Calculations on Si0.64Al0.36O1.82 glass with r2SCAN (remark: a learned potential made the glass) yield a formation energy of -2.946 eV/atom.
Calculations on La0.44Hf0.28Sr0.28O1.5 glass with r2SCAN+rVV10 (remark: a learned potential made the glass; this method failed its lab check; its conductivities tend to be low) yield a Allen-Feldman thermal conductivity (100 K) of 0.413 W/(m K), a Allen-Feldman thermal conductivity (150 K) of 0.535 W/(m K), a Allen-Feldman thermal conductivity (200 K) of 0.615 W/(m K), a Allen-Feldman thermal conductivity (250 K) of 0.667 W/(m K), a Allen-Feldman thermal conductivity (400 K) of 0.743 W/(m K) and a Allen-Feldman thermal conductivity (500 K) of 0.764 W/(m K).
Calculations on Al0.7Mg0.24Y0.06O1.38 glass with r2SCAN+rVV10 (remark: a learned potential made the glass) yield a density of 3.24 g/cm³.
With r2SCAN, we obtain for amorphous Fe83B10Si7 (remark: a learned potential made the glass) a harmonic heat capacity (100 K) of 0.236 J/(g K), a harmonic heat capacity (150 K) of 0.334 J/(g K), a harmonic heat capacity (200 K) of 0.391 J/(g K), a harmonic heat capacity (250 K) of 0.424 J/(g K), a harmonic heat capacity (300 K) of 0.445 J/(g K) and a harmonic heat capacity (400 K) of 0.469 J/(g K).